Calculations on the reaction [C6H4N3]* + Hf(NMe2)4 → NMe2* + [C6H4N3]Hf(NMe2)3 (Hf(NMe2)4 = tetrakis(dimethylamido)hafnium) at a full inhibitor layer of benzotriazole (bound by benzotriazole + OH* → C6H4N3* + H2O; 2.1 per nm²), less one molecule per cell, on OH-terminated amorphous SiO$_{2}$ (4.1 OH nm⁻²) (1.45 nm² periodic slab, gas held at 10 Pa) with transition-state theory on r2SCAN+rVV10 (remark: not checked against measurements; one patch of a glass that a learned potential made; the reference layer relaxed to a lower form; the slab has a lower form; with estimated vibrations) yield an activation energy from the local Arrhenius slope for gaseous product desorption at 250 °C of 1.38 eV, a log10 of the prefactor of desorption of the gaseous product in s⁻¹ at 250 °C of 19.6 and a log10 k in s⁻¹ for the product desorption step at 250 °C of 6.4.
Calculations on a Si dangling bond (backed by three Si) with added Cl near the interface of HfO2 on Si(001) (0.6 Å into the Si from interface 1, the upper (001) face of Si against HfO2) with hybrid DFT (HSE06) (remark: one site in one model) yield a net spin magnetic moment in charge state 0 of 0.00 μ_B, a d$_{min}$ of the Cl atom (bond to Si, q = 0) of 2.082 angstrom and a Q(Cl) from IAO analysis, charge state 0 of -0.24 e.
Calculations on Sr-doped rock-salt MgO (8 Sr replacing Mg in 16 formula units) (1 SQS cell, unstressed, sp. gr. P1, a$_{pc}$ ≤ b$_{pc}$ ≤ c$_{pc}$, monodomain, 0 K, const. strain) with DFT (LDA) (remark: the same calculation in r2SCAN+rVV10 missed its lab check; r2SCAN+rVV10 misses the rise in permittivity seen in real (Be,Mg)O films) yield a static relative permittivity ε$_{r}$ (lowest principal value) of 12.6, a middle eigenvalue of ε$_{static}$ of 14.4 and a static dielectric constant ε$_{s}$ (largest principal component) of 15.5.
Calculations on the gas-phase reaction HfCl4 + SiH3OH → Hf(OSiH3)Cl3 + HCl (second reactant: a molecular model of a lone silanol, in its smallest model; surface modeled: silica) with transition-state theory with Eckart tunneling on ωB97M-V//ωB97X-D3(BJ) (remark: not checked against measurements) yield a log10 of the high-pressure-limit rate constant (cm³ molecule⁻¹ s⁻¹) at 100 °C of -13.7, a log10 of the high-pressure-limit rate constant (cm³ molecule⁻¹ s⁻¹) at 200 °C of -13.8, a log10 of the high-pressure-limit rate constant (cm³ molecule⁻¹ s⁻¹) at 300 °C of -13.8 and a log10 of the high-pressure-limit rate constant (cm³ molecule⁻¹ s⁻¹) at 400 °C of -13.9.
With LAK, we obtain for hexagonal LaPdTl (space group P$\bar{6}$2m, #189) (at the r2SCAN equilibrium geometry) an average Fermi velocity of 4.33 ×10⁵ m/s.
With DFT (r2SCAN), we obtain for the O-site N dopant in a-In$_{2}$O$_{3}$ (O site, originally CN = 3 with r(O–In) = 2.07, 2.08, 2.14 Å) (remark: a learned potential made the glass; not checked against measurements, and a related check on crystals missed; the RPA puts such levels lower in energy; one site in one model) a charge-state transition level (+/-) under the CBM of -0.02 eV.
Calculations on SiF(CH$_{3}$)$_{2}$(ads) → Si(CH$_{3}$)$_{2}$(ads) + F(ads) on the Mo(110) surface with r2SCAN+rVV10//rev-vdW-DF2 (remark: not checked against measurements) yield a reaction energy for separately adsorbed reactants and products of 0.03 eV.
With vdW-DF2, we obtain for MeNH2 adsorbed on Ru(0001), with a quarter layer of O in hcp hollows (2×2) (non-dissociative adsorption, θ = 0.99 nm⁻²) a shortest interfacial N-Ru bond, adsorbate N to substrate Ru of 2.31 angstrom.
Calculations on AlN, layered hexagonal, buckling suppressed by constraint, cation-site dopants Be (16.7%) and Hf (16.7%) (cell and ions relaxed to zero stress, single Al$_{32}$Be$_{8}$Hf$_{8}$N$_{48}$ SQS cell) with r2SCAN+rVV10 yield an average Bader charge of Al of 2.52 e, an average Bader charge of Be of 1.74 e, an average Bader charge of Hf of 2.34 e and an average Bader charge of N of -2.36 e.
Calculations on the twin boundary on (10$\bar{1}$2) in WC-type TaN with RPBE (remark: not checked against measurements) yield a work of separation per unit area of 4.41 J/m2.
With PBEsol (partly with r2SCAN force constants) + T-matrix and Boltzmann transport, we obtain for interstitial Si in zinc-blende InP (space group F-43m) (charge +2, no free-carrier scattering, 1e20 defects/cm³, 300 K, relaxation-time approximation) (remark: the same calculation in r2SCAN missed its lab check on dopants that give free carriers; the defect's scattering is probably a little low) a phonon frequency at 50% cumulative lattice thermal conductivity of 1.0 THz and a phonon mean free path at 50% cumulative thermal conductivity of 630 nm.
With DFT (r2SCAN), we obtain for trigonal lanthanum sesquioxide (La$_{2}$O$_{3}$) (space group P$\bar{3}$m1, #164) (A-type structure, in shear on (11-20) along [0001], other stresses relaxed) (remark: the indices depend on the axes' setting, which may be turned 180° about c from the usual one) a length of the most stretched La–O bond at 36.8% shear strain of 4.127 angstrom and a length of the most stretched La–O bond at 38.5% shear strain of 4.195 angstrom.